| Crystal | Space group | Method | Result |
|---|---|---|---|
| Ca₃MgSe₄ | P4/mmm | r²SCAN+rVV10 | electrons per atom (filled shells, Se 4p) 5.4; band centre from the valence band top (filled shells, Se 4p) -1.68 eV |
| Cs₂PdH₄ | P4₂/mnm | r²SCAN+rVV10 | electrons per atom (filled shells, Cs 5p) 6.0; band centre from the valence band top (filled shells, Cs 5p) -7.57 eV; electrons per atom (filled shells, Pd 4d) 9.3; band centre from the valence band top (filled shells, Pd 4d) -1.14 eV; electrons per atom (filled shells, H 1s) 1.3; band centre from the valence band top (filled shells, H 1s) -1.64 eV |
| C₁₄H₉F₃N₃ | P1̄ | r²SCAN+rVV10 | electrons per atom (filled shells, C 2p) 2.6; band centre from the valence band top (filled shells, C 2p) -5.93 eV; electrons per atom (filled shells, H 1s) 0.7; band centre from the valence band top (filled shells, H 1s) -6.71 eV; electrons per atom (filled shells, N 2p) 3.1; band centre from the valence band top (filled shells, N 2p) -5.36 eV |
| Ca₃Rh₂Zn₄ | C2/m | r2SCAN | electrons per atom (filled shells, Rh 4d) 9.0; band centre from the Fermi level (filled shells, Rh 4d) -1.96 eV; electrons per atom (filled shells, Zn 3d) 10; band centre from the Fermi level (filled shells, Zn 3d) -7.26 eV |
| C13H22SSi2 | P-1 | r²SCAN+rVV10 | electrons per atom (filled shells, Si 3p) 1.9; electrons per atom (filled shells, C 2p) 3.4; band centre from the valence band top (filled shells, C 2p) -4.59 eV; electrons per atom (filled shells, H 1s) 0.6; band centre from the valence band top (filled shells, H 1s) -4.93 eV; electrons per atom (filled shells, S 3p) 4.0 |
| SrCuIn | P2₁/m | r2SCAN | electrons per atom (filled shells, Cu 3d) 9.8; band centre from the Fermi level (filled shells, Cu 3d) -3.10 eV; electrons per atom (filled shells, In 5s) 1.5; band centre from the Fermi level (filled shells, In 5s) -5.37 eV; electrons per atom (filled shells, In 5p) 2.9; band centre from the Fermi level (filled shells, In 5p) -1.93 eV |
| Zr₃GeN | Cmcm | r2SCAN | electrons per atom (filled shells, N 2p) 4.1; band centre from the Fermi level (filled shells, N 2p) -4.77 eV |
| Cu₃Zn₂Al | Cmmm | r2SCAN | electrons per atom (filled shells, Cu 3d) 9.8; band centre from the Fermi level (filled shells, Cu 3d) -3.78 eV; electrons per atom (filled shells, Zn 3d) 10; band centre from the Fermi level (filled shells, Zn 3d) -7.91 eV; electrons per atom (filled shells, Al 3p) 3.0; band centre from the Fermi level (filled shells, Al 3p) -4.31 eV |
| GdBiF₆ | Amm2 | r2SCAN | electrons per atom (filled shells, Gd 5d) 0.9; band centre from the valence band top (filled shells, Gd 5d) -3.11 eV; electrons per atom (filled shells, Gd 4f) 7.0; band centre from the valence band top (filled shells, Gd 4f) -1.72 eV; electrons per atom (filled shells, Bi 6s) 1.9; band centre from the valence band top (filled shells, Bi 6s) -6.82 eV |
| Ce₂Sc₃Si₄ | Pnma | r2SCAN | electrons per atom (filled shells, Si 3p) 3.1; band centre from the Fermi level (filled shells, Si 3p) -2.40 eV |
| Ti₅Ru₆Zn | Immm | r2SCAN | electrons per atom (filled shells, Ti 3d) 2.8; band centre from the Fermi level (filled shells, Ti 3d) -2.35 eV; electrons per atom (filled shells, Ru 4d) 7.5; band centre from the Fermi level (filled shells, Ru 4d) -2.46 eV; electrons per atom (filled shells, Zn 3d) 9.9; band centre from the Fermi level (filled shells, Zn 3d) -6.77 eV |
| BaMgRhIn₃ | Pmma | r2SCAN | electrons per atom (filled shells, Ba 5p) 5.9; band centre from the Fermi level (filled shells, Ba 5p) -13.73 eV; electrons per atom (filled shells, Rh 4d) 8.6; band centre from the Fermi level (filled shells, Rh 4d) -2.08 eV; electrons per atom (filled shells, In 5s) 1.3; band centre from the Fermi level (filled shells, In 5s) -5.31 eV |
| C15b Laves phase CaMgNi₄ | - | r2SCAN | electrons per atom (filled shells, Ni 3d) 9.0; band centre from the Fermi level (filled shells, Ni 3d) -1.78 eV |
| K₂Cu₂HgCl₆ | C2/m | r²SCAN+rVV10 | electrons per atom (filled shells, Cl 3p) 5.6; band centre from the valence band top (filled shells, Cl 3p) -3.63 eV |
| Na₃Cd₂PdO₆ | C2/m | r2SCAN | electrons per atom (filled shells, Cd 4d) 9.9; band centre from the Fermi level (filled shells, Cd 4d) -6.62 eV; electrons per atom (filled shells, Pd 4d) 7.8; band centre from the Fermi level (filled shells, Pd 4d) -3.69 eV; electrons per atom (filled shells, O 2p) 5.1; band centre from the Fermi level (filled shells, O 2p) -2.14 eV |
| Sc₃HfP₄ | Cmmm | r2SCAN | electrons per atom (filled shells, Sc 3d) 1.8; electrons per atom (filled shells, Hf 5d) 2.9; electrons per atom (filled shells, P 3p) 4.0; band centre from the Fermi level (filled shells, P 3p) -3.43 eV |
| C10H21ClCuN3Si | P-1 | r²SCAN+rVV10 | electrons per atom (filled shells, N 2p) 3.4; band centre from the valence band top (filled shells, N 2p) -4.75 eV; electrons per atom (filled shells, H 1s) 0.6; band centre from the valence band top (filled shells, H 1s) -5.43 eV; electrons per atom (filled shells, Cu 3d) 9.7; band centre from the valence band top (filled shells, Cu 3d) -0.80 eV |
| RbNaPuCl6 | P-31c | r²SCAN+U | electrons per atom (filled shells, Rb 4p) 6.0; band centre from the valence band top (filled shells, Rb 4p) -8.50 eV; electrons per atom (filled shells, Pu 6d) 2.2; electrons per atom (filled shells, Pu 5f) 4.8; band centre from the valence band top (filled shells, Pu 5f) -1.45 eV; electrons per atom (filled shells, Cl 3p) 5.4 |
| K₃Cd₁₆ | P4/nnc | r2SCAN | electrons per atom (filled shells, K 3p) 6.0; band centre from the Fermi level (filled shells, K 3p) -15.43 eV; electrons per atom (filled shells, Cd 4d) 10; band centre from the Fermi level (filled shells, Cd 4d) -9.23 eV |
| KSbO3 | R-3 | r2SCAN | electrons per atom (filled shells, O 2p) 5.1; band centre from the valence band top (filled shells, O 2p) -1.52 eV |
| CrFeRuGa | Imm2 | r2SCAN | electrons per atom (filled shells, Ga 4s) 1.2; band centre from the Fermi level (filled shells, Ga 4s) -7.49 eV; electrons per atom (filled shells, Ga 4p) 2.5; band centre from the Fermi level (filled shells, Ga 4p) -3.73 eV |
| ZrTiAs2 | P63mc | r2SCAN | electrons per atom (filled shells, Zr 4d) 3.1; band centre from the Fermi level (filled shells, Zr 4d) -3.02 eV; electrons per atom (filled shells, Ti 3d) 2.9; band centre from the Fermi level (filled shells, Ti 3d) -2.49 eV; electrons per atom (filled shells, As 4s) 1.5; band centre from the Fermi level (filled shells, As 4s) -11.67 eV |
| La₂Ni₅Cu₅ | Pmmm | r2SCAN | electrons per atom (filled shells, Cu 3d) 9.7; band centre from the Fermi level (filled shells, Cu 3d) -3.17 eV |
| BaPdZnSb₂ | P4/nmm | r²SCAN+rVV10 | electrons per atom (filled shells, Sb 5s) 1.7; band centre from the Fermi level (filled shells, Sb 5s) -9.76 eV; electrons per atom (filled shells, Sb 5p) 4.1; band centre from the Fermi level (filled shells, Sb 5p) -3.25 eV |
| Ba₆Hf₅S₁₆ | I4/mmm | r²SCAN+rVV10 | electrons per atom (filled shells, Ba 5p) 6.0; band centre from the valence band top (filled shells, Ba 5p) -12.70 eV; electrons per atom (filled shells, Hf 5d) 2.8; electrons per atom (filled shells, S 3p) 5.0; band centre from the valence band top (filled shells, S 3p) -2.36 eV |
| SrCu₂ | I4₁/amd | r2SCAN | electrons per atom (filled shells, Cu 3d) 9.9; band centre from the Fermi level (filled shells, Cu 3d) -2.96 eV |
| Zr₆RuSi₂ | P6̄2m | r2SCAN | electrons per atom (filled shells, Zr 4d) 3.1; band centre from the Fermi level (filled shells, Zr 4d) -1.74 eV; electrons per atom (filled shells, Ru 4d) 7.3; band centre from the Fermi level (filled shells, Ru 4d) -2.78 eV; electrons per atom (filled shells, Si 3p) 3.1; band centre from the Fermi level (filled shells, Si 3p) -2.62 eV |
| NiInSb | F-43m | r2SCAN | electrons per atom (filled shells, Ni 3d) 9.0; band centre from the Fermi level (filled shells, Ni 3d) -2.15 eV; electrons per atom (filled shells, In 5s) 1.3; band centre from the Fermi level (filled shells, In 5s) -6.06 eV; electrons per atom (filled shells, In 5p) 2.0; electrons per atom (filled shells, Sb 5s) 1.6 |
| Ba₂Pt₆GaSn | C2/m | r2SCAN | electrons per atom (filled shells, Ga 4p) 2.4; band centre from the Fermi level (filled shells, Ga 4p) -3.31 eV; electrons per atom (filled shells, Sn 5s) 1.4; band centre from the Fermi level (filled shells, Sn 5s) -8.22 eV; electrons per atom (filled shells, Sn 5p) 2.9; band centre from the Fermi level (filled shells, Sn 5p) -3.55 eV |
| C12H12Cl4N2O2U | P-1 | r²SCAN+rVV10 | electrons per atom (filled shells, U 5f) 2.7; band centre from the valence band top (filled shells, U 5f) -1.70 eV; electrons per atom (filled shells, C 2p) 2.7; band centre from the valence band top (filled shells, C 2p) -4.69 eV; electrons per atom (filled shells, O 2p) 4.4; band centre from the valence band top (filled shells, O 2p) -2.60 eV |
| Cs₂CoP₄O₁₂ | P2₁/c | r²SCAN+U | electrons per atom (filled shells, Cs 5p) 6.0; band centre from the valence band top (filled shells, Cs 5p) -6.70 eV; electrons per atom (filled shells, Co 3d) 7.2; band centre from the valence band top (filled shells, Co 3d) -2.05 eV; electrons per atom (filled shells, P 3p) 1.1; band centre from the valence band top (filled shells, P 3p) -6.37 eV |
| BaCd(SO₄)₂ | C2/m | r2SCAN | electrons per atom (filled shells, O 2p) 5.0; band centre from the valence band top (filled shells, O 2p) -2.77 eV |